Computed values

Compound & Method & Result \\
\hline
CH$_{3}$NCH$_{2}$ on Al/Ru-terminated RuAl(110) & rev-vdW-DF2 & ΔE$_{ZPE}$ upon adsorption -0.01 eV; net charge of the adsorbed species by Bader analysis -0.76 e; adsorbate-induced work function change, one adsorbate per 1.01 nm² -0.61 eV; highest harmonic wavenumber of the adsorbate 2990 cm^-1 \\
cyclo-C(CH$_{2}$CH$_{3}$)CH$_{2}$CH$_{2}$CH$_{2}$CH_ads at the Rh(100) surface & rev-vdW-DF2 & ΔE$_{ZPE}$ upon adsorption -0.1 eV; net charge of the adsorbed species by Bader analysis -0.08 e; adsorbate-induced work function change, one adsorbate per 1.16 nm² -1.01 eV; highest harmonic wavenumber of the adsorbate 3021 cm^-1 \\
AlH2Cp adsorbed on Al-terminated D023-ZrAl3(110) & rev-vdW-DF2 & ΔE$_{ZPE}$ upon adsorption 0.03 eV; net charge of the adsorbed species by Bader analysis -1.23 e; adsorbate-induced work function change, one adsorbate per 1.47 nm² -0.26 eV; highest harmonic wavenumber of the adsorbate 3127 cm^-1 \\